{"compound": "ordered In0.5Ga0.5Sb", "space_group": "No. 8", "system": "Cm-type order, 56% pairs of dissimilar atoms", "method": "r2SCAN meta-GGA", "remark": "doubtful: it includes the strain energy of another functional's geometry", "ΔE relative to the Cm ordered structure (39% unlike pairs) [meV atom⁻¹]": -2.908}